{"compound": "gaseous Co(OH)2", "system": "name: dihydroxocobalt", "method": "CCSD(T)//ωB97X-D3(BJ)", "remark": "not checked against measurements", "vertical IP [eV]": 9.82, "adiabatic ionization potential [eV]": 9.39}